Computed values

crystal	space group	theory	result
C12H13NO3S	P21, no. 4	r2SCAN+rVV10	me*[100] 3.8 m₀; b-axis electron effective mass 5.8 m₀; effective electron mass along c* 43 m₀
Co4BaSb2O12	I4/m, no. 87	r2SCAN+U	conduction-band effective mass parallel to the ab plane 3.9 m₀; effective electron mass in the c direction 1.6 m₀
K7O2ICl2	I4/mmm	r2SCAN+rVV10	conduction-band effective mass parallel to the ab plane 0.49 m₀; effective electron mass in the c direction 0.71 m₀
NH4AlBr4	I41/a, no. 88	r2SCAN+rVV10	conduction-band effective mass parallel to the ab plane 0.36 m₀; effective electron mass in the c direction 0.43 m₀